Calculated properties

We ran r²SCAN on CoFeCrS₄ [P4₁22] and found that its density is 4.05 g/cm³, its energy above competing phases is 42 meV/atom, its cohesive energy is 4.23 eV/atom and its states at Fermi level is 0.24 per eV per atom.